First-principles data

a-TaLaZnOx (Ta:La:Zn = 75:19:6) by r2SCAN+rVV10 (remark: a learned potential made the glass) => harmonic lattice specific heat C_V at 500 K 0.353 J g⁻¹ K⁻¹, harmonic lattice specific heat C_V at 600 K 0.366 J g⁻¹ K⁻¹
a-TaAlHfOx (Ta:Al:Hf = 48:27:25) by r2SCAN+rVV10 (remark: a learned potential made the glass) => harmonic lattice specific heat C_V at 500 K 0.391 J g⁻¹ K⁻¹, harmonic lattice specific heat C_V at 600 K 0.407 J g⁻¹ K⁻¹
a-As–Sb–Se–S (13 at.% As, 20 at.% Sb, 56 at.% Se and 11 at.% S) by r2SCAN+rVV10 (remark: a learned potential made the glass) => harmonic lattice specific heat C_V at 500 K 0.299 J g⁻¹ K⁻¹, harmonic lattice specific heat C_V at 600 K 0.301 J g⁻¹ K⁻¹
a-TaAlZrBaOx (Ta:Al:Zr:Ba = 59:18:18:5) by r2SCAN+rVV10 (remark: a learned potential made the glass) => harmonic lattice specific heat C_V at 500 K 0.408 J g⁻¹ K⁻¹, harmonic lattice specific heat C_V at 600 K 0.423 J g⁻¹ K⁻¹
a-InZnZrGaOx (In:Zn:Zr:Ga = 47:27:16:10) by r2SCAN+rVV10 (remark: a learned potential made the glass) => harmonic lattice specific heat C_V at 500 K 0.477 J g⁻¹ K⁻¹, harmonic lattice specific heat C_V at 600 K 0.491 J g⁻¹ K⁻¹
a-Sn-In-O (cation ratio Sn:In = 62:38) by r2SCAN+rVV10 (remark: a learned potential made the glass) => harmonic lattice specific heat C_V at 100 K 0.157 J g⁻¹ K⁻¹, harmonic lattice specific heat C_V at 150 K 0.233 J g⁻¹ K⁻¹, harmonic lattice specific heat C_V at 200 K 0.291 J g⁻¹ K⁻¹, harmonic lattice specific heat C_V at 250 K 0.335 J g⁻¹ K⁻¹, harmonic lattice specific heat C_V at 300 K 0.367 J g⁻¹ K⁻¹, harmonic lattice specific heat C_V at 400 K 0.408 J g⁻¹ K⁻¹
Ni–Pt–P metallic glass (44 at.% Ni, 31 at.% Pt and 25 at.% P) by DFT (r2SCAN) (remark: a learned potential made the glass) => harmonic lattice specific heat C_V at 500 K 0.257 J g⁻¹ K⁻¹, harmonic lattice specific heat C_V at 600 K 0.259 J g⁻¹ K⁻¹
a-HfLaSiOx (Hf:La:Si = 60:27:13) by r2SCAN+rVV10 (remark: a learned potential made the glass) => harmonic lattice specific heat C_V at 100 K 0.136 J g⁻¹ K⁻¹, harmonic lattice specific heat C_V at 150 K 0.197 J g⁻¹ K⁻¹, harmonic lattice specific heat C_V at 200 K 0.243 J g⁻¹ K⁻¹, harmonic lattice specific heat C_V at 250 K 0.278 J g⁻¹ K⁻¹, harmonic lattice specific heat C_V at 300 K 0.304 J g⁻¹ K⁻¹, harmonic lattice specific heat C_V at 400 K 0.337 J g⁻¹ K⁻¹
a-Si–Te (11 at.% Si and 89 at.% Te) by r2SCAN+rVV10 (remark: a learned potential made the glass) => harmonic lattice specific heat C_V at 100 K 0.170 J g⁻¹ K⁻¹, harmonic lattice specific heat C_V at 150 K 0.188 J g⁻¹ K⁻¹, harmonic lattice specific heat C_V at 200 K 0.198 J g⁻¹ K⁻¹, harmonic lattice specific heat C_V at 250 K 0.203 J g⁻¹ K⁻¹, harmonic lattice specific heat C_V at 300 K 0.206 J g⁻¹ K⁻¹, harmonic lattice specific heat C_V at 400 K 0.209 J g⁻¹ K⁻¹
amorphous Zn38Ge30W20Ga12 oxide by r2SCAN+rVV10 (remark: a learned potential made the glass) => harmonic lattice specific heat C_V at 100 K 0.197 J g⁻¹ K⁻¹, harmonic lattice specific heat C_V at 150 K 0.279 J g⁻¹ K⁻¹, harmonic lattice specific heat C_V at 200 K 0.341 J g⁻¹ K⁻¹, harmonic lattice specific heat C_V at 250 K 0.388 J g⁻¹ K⁻¹, harmonic lattice specific heat C_V at 300 K 0.424 J g⁻¹ K⁻¹, harmonic lattice specific heat C_V at 400 K 0.473 J g⁻¹ K⁻¹
a-Si-Al-O-N (cation ratio Si:Al = 58:42, N/(N+O) = 0.55) by r2SCAN+rVV10 (remark: a learned potential made the glass) => harmonic lattice specific heat C_V at 100 K 0.198 J g⁻¹ K⁻¹, harmonic lattice specific heat C_V at 150 K 0.358 J g⁻¹ K⁻¹, harmonic lattice specific heat C_V at 200 K 0.503 J g⁻¹ K⁻¹, harmonic lattice specific heat C_V at 250 K 0.627 J g⁻¹ K⁻¹, harmonic lattice specific heat C_V at 300 K 0.730 J g⁻¹ K⁻¹, harmonic lattice specific heat C_V at 400 K 0.881 J g⁻¹ K⁻¹
amorphous silicon germanium oxide (Ge/(Si+Ge) = 0.45) by r2SCAN+rVV10 (remark: a learned potential made the glass; the cells have voids) => harmonic lattice specific heat C_V at 100 K 0.240 J g⁻¹ K⁻¹, harmonic lattice specific heat C_V at 150 K 0.358 J g⁻¹ K⁻¹, harmonic lattice specific heat C_V at 200 K 0.453 J g⁻¹ K⁻¹, harmonic lattice specific heat C_V at 250 K 0.532 J g⁻¹ K⁻¹, harmonic lattice specific heat C_V at 300 K 0.597 J g⁻¹ K⁻¹, harmonic lattice specific heat C_V at 400 K 0.694 J g⁻¹ K⁻¹
Ta–Ti metallic glass (76 at.% Ta and 24 at.% Ti) by DFT (r2SCAN) (remark: a learned potential made the glass; some cells are partly ordered) => harmonic lattice specific heat C_V at 100 K 0.120 J g⁻¹ K⁻¹, harmonic lattice specific heat C_V at 150 K 0.143 J g⁻¹ K⁻¹, harmonic lattice specific heat C_V at 200 K 0.153 J g⁻¹ K⁻¹, harmonic lattice specific heat C_V at 250 K 0.158 J g⁻¹ K⁻¹, harmonic lattice specific heat C_V at 300 K 0.160 J g⁻¹ K⁻¹, harmonic lattice specific heat C_V at 400 K 0.163 J g⁻¹ K⁻¹
a-Si-Al-O-N (cation ratio Si:Al = 76:24, N/(N+O) = 0.05) by r2SCAN+rVV10 (remark: a learned potential made the glass) => harmonic lattice specific heat C_V at 500 K 0.979 J g⁻¹ K⁻¹, harmonic lattice specific heat C_V at 600 K 1.04 J g⁻¹ K⁻¹
a-ZrTaSiYOx (Zr:Ta:Si:Y = 48:25:16:11) by r2SCAN+rVV10 (remark: a learned potential made the glass) => harmonic lattice specific heat C_V at 500 K 0.489 J g⁻¹ K⁻¹, harmonic lattice specific heat C_V at 600 K 0.508 J g⁻¹ K⁻¹
a-Ge–Te–Se (14 at.% Ge, 36 at.% Te and 50 at.% Se) by r2SCAN+rVV10 (remark: a learned potential made the glass) => harmonic lattice specific heat C_V at 500 K 0.257 J g⁻¹ K⁻¹, harmonic lattice specific heat C_V at 600 K 0.258 J g⁻¹ K⁻¹
amorphous Ti62N26Zn12 by DFT (r2SCAN) (remark: a learned potential made the glass; some cells are partly ordered) => harmonic lattice specific heat C_V at 500 K 0.562 J g⁻¹ K⁻¹, harmonic lattice specific heat C_V at 600 K 0.574 J g⁻¹ K⁻¹
amorphous Al54B26Si20 oxynitride with 50% N by r2SCAN+rVV10 (remark: a learned potential made the glass) => harmonic lattice specific heat C_V at 100 K 0.213 J g⁻¹ K⁻¹, harmonic lattice specific heat C_V at 150 K 0.382 J g⁻¹ K⁻¹, harmonic lattice specific heat C_V at 200 K 0.537 J g⁻¹ K⁻¹, harmonic lattice specific heat C_V at 250 K 0.670 J g⁻¹ K⁻¹, harmonic lattice specific heat C_V at 300 K 0.781 J g⁻¹ K⁻¹, harmonic lattice specific heat C_V at 400 K 0.944 J g⁻¹ K⁻¹
a-As–Sb–Se (13 at.% As, 31 at.% Sb and 56 at.% Se) by r2SCAN+rVV10 (remark: a learned potential made the glass) => harmonic lattice specific heat C_V at 500 K 0.268 J g⁻¹ K⁻¹, harmonic lattice specific heat C_V at 600 K 0.269 J g⁻¹ K⁻¹
amorphous Si40La37Al23 oxide by r2SCAN+rVV10 (remark: a learned potential made the glass) => harmonic lattice specific heat C_V at 500 K 0.593 J g⁻¹ K⁻¹, harmonic lattice specific heat C_V at 600 K 0.621 J g⁻¹ K⁻¹
amorphous Si42Nb32Ge26 oxide by r2SCAN+rVV10 (remark: a learned potential made the glass; the cells have voids) => harmonic lattice specific heat C_V at 500 K 0.689 J g⁻¹ K⁻¹, harmonic lattice specific heat C_V at 600 K 0.724 J g⁻¹ K⁻¹
amorphous Al55Si45 oxynitride with 30% N by r2SCAN+rVV10 (remark: a learned potential made the glass) => harmonic lattice specific heat C_V at 100 K 0.215 J g⁻¹ K⁻¹, harmonic lattice specific heat C_V at 150 K 0.379 J g⁻¹ K⁻¹, harmonic lattice specific heat C_V at 200 K 0.524 J g⁻¹ K⁻¹, harmonic lattice specific heat C_V at 250 K 0.647 J g⁻¹ K⁻¹, harmonic lattice specific heat C_V at 300 K 0.748 J g⁻¹ K⁻¹, harmonic lattice specific heat C_V at 400 K 0.894 J g⁻¹ K⁻¹
a-Si-Zr-O-N (cation ratio Si:Zr = 88:12, N/(N+O) = 0.83) by r2SCAN+rVV10 (remark: a learned potential made the glass) => harmonic lattice specific heat C_V at 500 K 0.841 J g⁻¹ K⁻¹, harmonic lattice specific heat C_V at 600 K 0.900 J g⁻¹ K⁻¹
a-Ge–Te–Se (18 at.% Ge, 12 at.% Te and 70 at.% Se) by r2SCAN+rVV10 (remark: a learned potential made the glass) => harmonic lattice specific heat C_V at 500 K 0.293 J g⁻¹ K⁻¹, harmonic lattice specific heat C_V at 600 K 0.294 J g⁻¹ K⁻¹